Computed values

- titanium diboride (TiB2) [P6/mmm], AlB2-type, uniaxial tension along [0001], other stress components relaxed: DFT (r2SCAN) strain energy at 15% tensile strain 211.8 meV per atom, strain energy at 17.5% tensile strain 276.6 meV per atom, strain energy at 20% tensile strain 346.2 meV per atom, strain energy at 22.5% tensile strain 419.6 meV per atom, strain energy at 25% tensile strain 496.1 meV per atom
- rhombohedral aluminium trifluoride, Au_i center: G0W0 from r2SCAN + r2SCAN relaxation energies (remark: a lower state may be missing; spin-orbit coupling matters here, and is left out; less sure for a partly filled d or f shell; an unsure finite-size correction; the host's gap may be too narrow; not converged with the cell's size; not checked against measurements) (2+/+) double donor level above the valence band 3.84 eV
- zirconium at the Σ7 (321)[-111] symmetric tilt grain boundary in fcc copper, one solute per 0.96 nm² of boundary area: DFT (r2SCAN) (remark: only its sign was checked against measurements) Rice-Wang strengthening energy per solute atom (positive = strengthening, negative = embrittling), solute in its most stable site on either fracture surface 0.79 eV, ΔW_sep per unit area with the solute on its preferred fracture surface, at the most stable site 0.13 J m⁻²
- otherwise H-covered Ge(001)-2×1, reaction B2H6(g) → BH3* + BH3(g) (dissociative adsorption; one BH3 stays on the B atom) at the two atoms of one dimer (bare Ge and bare B), 2.56 nm² cell: rev-vdW-DF2//r2SCAN+rVV10 (remark: not checked against measurements) reaction energy ΔE, separated reactants → separated products 0.10 eV
- reaction AlH(CH3)2* → AlH(CH3)* + CH3* on Al-terminated RuAl(100) precovered with 1.9 chd per nm², 1.61 nm² cell, chd: 1,3-cyclohexadiene: r2SCAN+rVV10//rev-vdW-DF2 (remark: the same calculation in rev-vdW-DF2 missed its lab check on clean surfaces' barriers; the clean surface's cell may differ in width) TS energy shift, covered minus clean surface, gas-referenced 0.29 eV
- amorphous SiO2 bearing 2.1 trimethylsiloxy groups and 2.1 OH groups per nm², etch step (*O)3Si(OH) + HCl(g) → (*O)3SiCl + H2O(g) (HCl replacing OH), Si site, reactant r(Si-O) = 1.60, 1.61, 1.62, 1.65 Å, rupture of the 1.62 Å bond, A_cell = 1.45 nm²: r2SCAN+rVV10 (remark: one patch of a glass that a learned potential made; one site of one small amorphous model) highest occupied level of the slab relative to the vacuum level before reaction -7.00 eV, slab conduction band minimum (CBM) including surface states, relative to vacuum, before reaction -1.40 eV, highest occupied eigenvalue of the reacted slab, referenced to the vacuum level, with no gas-phase products present -6.98 eV, E_LUMO − E_vac of the slab (after the step, any gaseous product desorbed) -1.31 eV
- near-interface H interstitial in GeO2/Ge(001), host a-GeO2, depth from interface 2: 1.9 Å, bonded neighbors: 1 O at q = +1, 1 Ge at q = -1: DFT (r2SCAN) (remark: one site in one model; shallow levels aren't counted) most stable charge state over the full Ge bandgap 1 e
- non-crystalline In–Ga–Zn oxide with [In]:[Ga]:[Zn] = 1:4:1, O atom (of a hydroxyl; neighbours Ga at 1.83 Å (which has 4 O), Zn at 2.01 Å (5 O); H at 1.008 Å; 1.01 Å from the defect) at interstitial H (charge +1; as a hydroxyl; nearest metals Ga at 2.3 Å, Ga at 2.4 Å, Zn at 2.5 Å, Zn at 2.6 Å and Ga at 3.1 Å), broadened by 1 eV, energy scale aligned to the experimental peak of ZnO: LAK with a full core hole on r2SCAN geometries (remark: such values missed their lab check; a learned potential made the glass) E_onset (O K-edge, σ = 0.25 Mb) 534.09 eV, centre of gravity of the oxygen K-edge X-ray absorption spectrum over 528–548 eV 539.78 eV, E_peak (O K-edge XAS, peak 1 of 3) 536.6 eV, position of the 2nd of 3 oxygen K-edge absorption peaks 539.7 eV, O K-edge photoabsorption peak location (no. 3 of 3) 545.3 eV
- Y on Mo's site beside a vacancy of Te in free-standing monolayer 2H-MoTe2: hybrid DFT (HSE06) (remark: such values missed their lab check) (-/2-) double acceptor level above the valence band 1.42 eV, (-/2-) double acceptor level below the conduction band 0.15 eV, ε(-1/-2) − E_vac -3.80 eV
- Os2Al3 intermetallic [I4/mmm], freestanding 0.77-nm-diameter nanowire oriented along the [110] direction, 15 atoms per unit cell, composition Al9Os6: DFT (r2SCAN) (remark: magnetic here, unlike the bulk, perhaps spuriously; another spin state competes) maximum magnetic moment per atomic site 0.29 Bohr magnetons, lowest signed atom-resolved magnetic moment (positive along the largest moment) -0.01 Bohr magnetons, summed site magnetic moments Σm_i per 15-atom cell 1.11 Bohr magnetons
- InGaZnO4 (amorphous, initially bare) after HF adsorption to a surface coverage of 3.4 per square nanometer, removal of one surface atom as H2O(g), surface unit cell of 1.16 nm²: HSE06//r2SCAN+rVV10 (remark: not checked against measurements; a rebuilt layer, which a real surface needn't reach; an upper bound; one patch of a glass that a learned potential made) lowest-energy removal cost among the sites examined, any ligands taken off the surface 1.97 eV
- Mo(PF3)6 adsorbed on Si-terminated tetragonal MoSi2(112) precovered with 3.6 CH3 per nm², 1.65 nm² cell: rev-vdW-DF2 net adsorbate charge (Bader partitioning of the electron density) -0.08 e, ΔΦ (after minus before adsorption) -0.02 eV, highest adsorbate normal-mode frequency (harmonic approximation) 912 cm^-1
- β-Si3N4(0001) with surface densities of 6.0 nm⁻² for NH2 and 6.0 nm⁻² for NH, band of the Si-N stretch of NH2 bonded to Si (2 modes per cell) at the reacting site after the step N-H* + SiPh(OMe)3 → N-SiPh(OMe)2* + MeOH, 1.5 nm² supercell: r2SCAN+rVV10 (remark: such values missed their lab check in r2SCAN+rVV10; the product may have lower forms) ν̃_harm of the band's lowest-wavenumber component 837 cm^-1, upper end of the band's harmonic frequency range 849 cm^-1, harmonic vibrational wavenumber for light polarised along the surface normal 848 cm^-1, IR frequency in the harmonic approximation, with the E-field along the surface 841 cm^-1
- zircon-type hafnium(IV) silicate, W_Si center: DD-RSH-CAM (remark: a further charge may be stable) most positive stable charge 2 e, lowest thermodynamically stable charge state -4 e
- Cl-for-Si substitution at the CSL interface of tetragonal MoSi2(110) and WC-type TaN(0001) (N-terminated), A = 0.71 nm² per solute, coincidence lattice of 4:9 surface meshes, azimuthal rotation 0.1°, TaN strained by 2.8% and 2.5%: DFT (r2SCAN) (remark: not checked against measurements; an idealized interface, with no sites tried inside the TaN) impurity segregation energy at the most favourable site with respect to a substitutional lattice site in bulk MoSi2 (negative = exothermic) -2.92 eV
- a-ZrO2-coated a-Al2O3, O atom (bonded to 3 Zr at 1.99 to 2.64 Å; 1.6 Å from the defect's centre; 3.4 Å into the amorphous ZrO2 from the interface) at an O vacancy (charge +2; 4.2 Å into the amorphous ZrO2 from the interface) in a stack: HSE06 ΔSCF (remark: atoms' shifts narrowly missed their lab check; one small model of the interface; includes a wider rearrangement of the stack; atoms move off their sites) ΔE_B(O 1s) relative to the same atom in the defect-free system 0.13 eV
- 3C-SiC [F-43m], Ru on Si's site, 3C polytype, charge +1, spin 1/2, about D2d symmetry, nucleus: Si with 4 C at 1.88 to 1.89 Å, 6.17 Å from the atom with the most spin, mean of 4 alike: PBEsol on HSE06 geometries site spin magnetisation (Voronoi-cell integration) 0.003 electrons
- the reaction CC(O)O* → CO2* + C* on Ir(100): optB88-vdW//rev-vdW-DF2 (remark: not checked against measurements) reaction energy for separately adsorbed reactants and products -0.42 eV
- rhombohedral LaAlO3 [R-3c], vacancy of La, net spin 1 μB at charge -2 and 0 μB at charge -3: hybrid DFT (HSE06) (remark: such values missed their lab check) effective harmonic phonon energy of the q = -2 potential energy curve in the -2/-3 configuration coordinate diagram 19 meV, reorganization energy in charge state -3, from the optimized geometry of charge state -2 1.29 eV, S (q = -3, from the q = -2 geometry) 49, effective harmonic phonon energy of the q = -3 potential energy curve in the -2/-3 configuration coordinate diagram 22 meV, 0 K emission peak width (FWHM) for capture of a CBM electron by the -2 charge state 0.50 eV
- zero-bias junction of FE ZrO2(001) (Pca2_1) with Ti-terminated TiN(111) on both sides, 8 cation planes thick, rock-salt TiN strained to fit the film, abrupt single-domain model, polarization counted from cubic fluorite, with 1 O added for each outermost cation at its top interface, polarized toward the top interface: r2SCAN+rVV10 (remark: not checked against measurements; a band edge is near the Fermi level in r2SCAN+rVV10, so carriers may spill into the film in the reference capacitor; electrons in the film probably pin an interface's barrier in the reference capacitor) Δ(E_CBM − E_F) at the top interface relative to the stoichiometric termination 0.91 eV
- α-aluminum(III) oxide [R-3c], Zn_Al-Y_Al complex, charge +2, spin 3/2, about C1 symmetry, nucleus: Zn with 4 O at 1.88 to 2.05 Å, part of the defect, 2.49 Å from the atom with the most spin: hybrid DFT (HSE06) (remark: the ground state is unsure; the isotropic part lacks core polarization) ⁶⁷Zn HFC tensor eigenvalue of least magnitude -8.15 MHz, intermediate-magnitude principal value of the ⁶⁷Zn hyperfine tensor -8.50 MHz, largest-magnitude principal value of the ⁶⁷Zn hyperfine tensor -10.1 MHz
- (2×1)-reconstructed Si0.5Ge0.5(100) surface with each dimer atom terminated by one hydrogen atom, etch step (*GeH)(*Si)2SiH + Cl2(g) → (*GeH)(*Si)SiHCl + *SiCl (Cl2 breaking the Si-Si back bond), reacting Si initially bonded to H (1.49 Å), Si (2.35 Å), Si (2.36 Å) and Ge (2.46 Å), breaking the 2.36 Å bond, cell area 1.22 nm²: r2SCAN+rVV10 (remark: one random arrangement of the alloy) new Si-Cl bond length in the product, shorter of two 2.07 Å, length of the longer of the two newly formed Si-Cl bonds in the product 2.11 Å
- hydroxylated monoclinic HfO2(-111) surface carrying 2.3 terminal and 2.3 bridging OH per nm², modified by F substitution of OH at 3.1 per nm², recoil ejection of Hf from the surface, kick along the outward normal to the Hf atom, which has 6 Hf-O and 1 Hf-F bonds to the surface and lies 2.01 Å below the highest atom, 1.31 nm² cell at 0 K, one trajectory after a recoil of 24.01 eV, the departing fragment being the kicked atoms with any ligands that hung on them, less any that have broken away: r2SCAN molecular dynamics total on-site magnetic moment of the departing fragment's atoms at 124.3 fs 0.00 Bohr magnetons, total on-site magnetic moment of the departing fragment's atoms at 163.87 fs 0.00 Bohr magnetons, total on-site magnetic moment of the departing fragment's atoms at 193.87 fs 0.00 Bohr magnetons, total on-site magnetic moment of the departing fragment's atoms at 225.98 fs 0.00 Bohr magnetons
- nickel (Ni) [Fm-3m], substitutional Sn on the Ni site at the 1/2⟨110⟩ edge dislocation, b = 1/2⟨110⟩, line direction ⟨112⟩, slip plane (111), defect spacing of 8.7 Å along the line: RPBE distance between Sn and its closest neighboring atom at the core 2.53 Å, Löwdin charge on Sn at the dislocation core -0.64 e, Hirshfeld magnetic moment of Sn at the dislocation core 0.05 Bohr magnetons, distance from the dislocation core center to the most stable site 3.0 Å, excess Voronoi volume of its most stable site in the clean dislocation core 6.3 %
- reaction MoF6* + Al* → MoF5* + AlF* on Mo(321) precovered with 5.4 Al per nm², 1.11 nm² surface supercell: RPBE//rev-vdW-DF2 (remark: a lower minimum lies just before the saddle; further bonds break past the saddle) activation energy relative to the separately adsorbed reactants 0.22 eV
- t-Hf0.5Zr0.5O2 (100) slab in vacuum (P42/nmc, 8 cation layers), cations ordered in alternating Hf and Zr planes, 1 NH3 added to each face of the 37 Å² surface cell, Miller indices for a 3.6 × 3.6 × 5.2 Å cell: r2SCAN+rVV10 (remark: not checked against measurements; it may have no barrier to the lower form; only metastable) tensile (+) or compressive (−) surface stress along the cell's 5.18 Å axis -1.91 N/m, surface stress ⊥ 5.18 Å cell edge (+ tensile, − compressive) 1.77 N/m, magnitude of the surface shear stress along the 5.18 Å cell edge 1.01 N/m
- the reaction SiH2I2* → SiHI2* + H* on Ni/Si-terminated NiSi(111) precovered with 5.2 I per nm², 1.16 nm² cell: rev-vdW-DF2 (remark: this method missed its lab check on clean surfaces' barriers; it may split as it lands; the layer rearranges into a higher form than its reference, and a lower one may exist) energy barrier for the surface reaction from the adsorbed initial state 0.72 eV
- V diffusion along the Σ7 (21-30)[0001] symmetric tilt grain boundary in hcp Ru: DFT-PBEsol (remark: the same calculation in r2SCAN missed its lab check) activation enthalpy of diffusion in the [0001] direction, including any defect formation enthalpy 2.32 eV, activation enthalpy of diffusion in the [4-510] direction, including any defect formation enthalpy 3.76 eV
- bare hexagonal La2O3(0001), surface O atom (bonded to H and 3 La; donating an H bond to Cl; 0.4 Å above the adsorbate-free surface's top heavy atom) beside reacted HCl (split into Cl (on La) and H (on O)), coverage 0.83 per nm²: HSE06 ΔSCF on r2SCAN+rVV10 geometries (remark: its lab check passed, but had no case like this; the substrate's O line converged slowly; other products may be lower; a little less sure, as it converged slowly) oxygen 1s core-electron binding energy shift (ΔCEBE) from the same level in the substrate 2.60 eV
- zinc-blende cadmium(II) telluride [F-43m], P_Te-Ag_Cd complex, -1 charge state, C_3v configuration: RPBE at r2SCAN's lattice d(P–Ag) at the defect (64-atom host supercell, 1 k-point) 2.491 Å
- isolated Sb adatom at the B-type step (triangular microfacet) on Ti(0001): DFT-PBEsol (remark: the same calculation in r2SCAN+rVV10 missed its lab check on barriers) hopping activation energy along the base of the step 0.194 eV, step-descent barrier by hopping, from the upper step edge 0.747 eV, E_a for step descent by exchange (initial state at the upper step edge) 0.006 eV
- gaseous Y(NH2)(OiPr)2⁺, doublet, cation of: amidodiisopropoxoyttrium: ωB97X-D3(BJ) ZPE 5.984 eV